Boltzmann equation in the hybrid HSE06 predicts that orthorhombic perovskite gadolinium orthogallate has a proportion of lattice thermal conductivity due to interband phonon tunnelling at 300 K (Boltzmann transport, HSE06) of 8.06 % and a phonon ⟨Γ/ω⟩ at 300 K (HSE06, BTE) of 2.43 %.
r2SCAN gives tetragonal zirconium nickel tin antimonide (Zr10NiSnSb4) (#97) a net magnetic moment μ of 0.0 μB/atom.
a model fitted to full electron-phonon transport (PBEsol, on bands fitted to HSE06's, with spin-orbit coupling) gives tetragonal potassium magnesium phosphide (KMgP) (#129) a peak directionally averaged thermoelectric power factor for holes, predicted by a model fit to full matrix elements of 8.0 μW/(cm K²).
r2SCAN, for the best-conducting or the mean polarisation predicts that rhombohedral scandium rhenium oxide (Sc3ReO) (#167) (remark: above a zero of ε1 at 0.75 eV that is too damped to count) has a lowest plasmon resonance energy (max-conductivity or avg. polarization) of 8.60 eV.
Boltzmann equation in r2SCAN+U gives trigonal AsNiO3 (#162) (temperature: 300) (remark: without scattering by spins) a κ_l,avg at T = 300 K from r²SCAN+U of 19.1 W/m-K, a r2SCAN+U BTE phonon thermal conductivity κ_ph in the direction of poorest heat conduction at 300 K of 14.76 W/m-K and a ratio of κ_ph along the most conductive direction to that along the least conductive (300 K, Boltzmann equation, r²SCAN+U) of 1.44.
r2SCAN predicts that the (10-10) surface of trigonal copper indium aluminum oxide (Cu2InAlO4) (#164) has a valence band maximum below the vacuum level of 4.8 eV.
r2SCAN gives the (001) surface of NbNi5Cu2 (I4/mmm) (no spin) a surface energy of 1.9 J m⁻².
r2SCAN+rVV10 gives orthorhombic SScTe (#63) a B_0 of 53 GPa.